Calculated properties

According to ωB97X-D3(BJ), the transition state of the gas-phase ligand exchange Ni(CH2CHCH2)Cp + Al(C2H5)3 → Ni(C2H5)Cp + Al(CH2CHCH2)(C2H5)2 (reaction step 2 of 2 on the singlet potential energy surface) (remark: spin-contaminated) has an imaginary frequency magnitude of 127 cm⁻¹, a Ni–Al distance for the extra bond between the two reactants of 2.70 Å, a Mayer bond order of the additional Ni–Al bond between the two reactants of 0.19, a Ni–C distance for the extra bond between the two reactants of 2.19 Å, a Mayer bond order of the additional Ni–C bond between the two reactants of 0.29 and a Ni–H distance for the extra bond between the two reactants of 1.78 Å. According to ωB97X-D3(BJ), the transition state for the gas-phase ligand-exchange reaction MoBr4 + SiH(CH3)3 → MoHBr3 + SiBr(CH3)3 (triplet pathway) has an imaginary frequency magnitude of 130 cm⁻¹, a Mo–Si distance for the extra bond between the two reactants of 2.97 Å, a Mayer bond order of the additional Mo–Si bond between the two reactants of 0.29, a Hirshfeld charge of the first reactant fragment of -0.14 e and a net unpaired spin population on the atoms from the first reactant of 1.97. According to ωB97X-D3(BJ), the transition state of the gas-phase protolysis WHCp2I + HI → WCp2I2 + H2 (along the singlet reaction coordinate) has an imaginary frequency magnitude of 506 cm⁻¹, a W–H distance for the extra bond between the two reactants of 2.56 Å, a Mayer bond order of the additional W–H bond between the two reactants of 0.16 and a Hirshfeld charge of the first reactant fragment of 0.53 e. According to B3LYP-D4/C-PCM, the second transition structure along the aqueous pathway for H3O⁺-assisted Y–O scission by HF in Y2O3 modeled as an YCl2(H2O)-OY(OH)2(H2O) cluster (3 further explicit waters, etchant at 1 mol/L, its parts already together, a path on which the metal first binds the new group; at this point: Y-O breaks) has an imaginary frequency magnitude of 120 cm⁻¹. According to ωB97X-D3(BJ), the transition state for the gas-phase protolysis reaction WCl2I3 + HI → WClI4 + HCl (reaction path with 2S+1 = 2) has an imaginary frequency magnitude of 608 cm⁻¹, a Hirshfeld charge of the first reactant fragment of -0.07 e and a net unpaired spin population on the atoms from the first reactant of 0.98. At the ωB97X-D3(BJ) level, the transition state of the gas-phase protolysis Ga(CH3)3 + HBr → Ga(CH3)2Br + CH4 (singlet path) shows an imaginary frequency magnitude of 734 cm⁻¹ and a Hirshfeld charge of the first reactant fragment of 0.04 e. At the ωB97X-D3(BJ) level, the transition state of the gas-phase abstraction Ni(Me-amd)2 + H → Ni(CH3NC(CH3)NCH2)(Me-amd) + H2 (doublet path; Me-amd: N,N'-dimethylacetamidinate) (remark: spin-contaminated) shows an imaginary frequency magnitude of 899 cm⁻¹, a Ni–H distance for the extra bond between the two reactants of 1.54 Å, a Mayer bond order of the additional Ni–H bond between the two reactants of 0.48, a Hirshfeld charge of the first reactant fragment of -0.02 e and a net unpaired spin population on the atoms from the first reactant of 0.98. At the ωB97X-D3(BJ) level, the transition state for the gas-phase protolysis reaction SiBr4 + CH3CH2OH → SiBr3OCH2CH3 + HBr (along the singlet reaction coordinate) shows an imaginary frequency magnitude of 160 cm⁻¹ and a Hirshfeld charge of the first reactant fragment of -0.25 e. At the ωB97X-D3(BJ) level, the gas-phase insertion TS for RhH(CO)4 + SiHCl → Rh(SiH2Cl)(CO)4 (along the singlet reaction coordinate) shows an imaginary frequency magnitude of 725 cm⁻¹, a C–Si distance for the extra bond between the two reactants of 2.97 Å, a Mayer bond order of the additional C–Si bond between the two reactants of 0.18 and a Hirshfeld charge of the first reactant fragment of 0.14 e. At the ωB97X-D3(BJ) level, the gas-phase oxidative-addition TS for RhCl(PF3) + H2S → RhH(SH)Cl(PF3) (triplet pathway) shows an imaginary frequency magnitude of 586 cm⁻¹, a Hirshfeld charge of the first reactant fragment of 0.03 e and a net unpaired spin population on the atoms from the first reactant of 1.65. At the ωB97X-D3(BJ) level, the transition state of the gas-phase protolysis W(OH)2Cl4 + H2O → W(OH)3Cl3 + HCl (singlet path) shows an imaginary frequency magnitude of 631 cm⁻¹ and a Hirshfeld charge of the first reactant fragment of -0.02 e. According to ωB97X-D3(BJ), the transition state of the gas-phase abstraction Cu(P(CH3)3)(acac) + CH3 → Cu(CH3C(O)CHC(CH2)O)(P(CH3)3) + CH4 (doublet path; acac: acetylacetonate) has an imaginary frequency magnitude of 1672 cm⁻¹, a Hirshfeld charge of the first reactant fragment of -0.01 e and a net unpaired spin population on the atoms from the first reactant of 0.46. At the ωB97X-D3(BJ) level, the transition state of the gas-phase protolysis Ta(CH3O)2(NH2)3 + NH3 → Ta(CH3O)(NH2)4 + CH3OH (singlet path) shows an imaginary frequency magnitude of 876 cm⁻¹ and a Hirshfeld charge of the first reactant fragment of -0.01 e. At the ωB97X-D3(BJ) level, the transition state of the gas-phase reaction MoCp2 + Si(NH2)(OSiH3)3 → MoH(NHSi(OSiH3)3)Cp2 (triplet path; second reactant: a molecular model of an amino group on oxide; surface modeled: silicon oxynitride) shows an imaginary frequency magnitude of 1277 cm⁻¹, a Hirshfeld charge of the first reactant fragment of 0.18 e and a net unpaired spin population on the atoms from the first reactant of 1.87. At the B3LYP-D4/C-PCM level, the first transition state in the aqueous cleavage of the Zn-O bond of Zn(OH)(H2O)2-OZn(OH)(H2O)2 (a cluster model of an oxide of In, Ga, Zn or Sn, such as IGZO or ITO) by oxalic acid (3 further explicit waters, etchant at 1 mol/L, a path on which the metal first binds the new group; at this point: Zn-O forms) shows an imaginary frequency magnitude of 62 cm⁻¹. According to ωB97X-D3(BJ), the transition state of the gas-phase protolysis NiCp2 + CH3SH → Ni(CH3S)Cp + CpH (triplet pathway) has an imaginary frequency magnitude of 947 cm⁻¹, a Hirshfeld charge of the first reactant fragment of 0.05 e and a net unpaired spin population on the atoms from the first reactant of 1.90.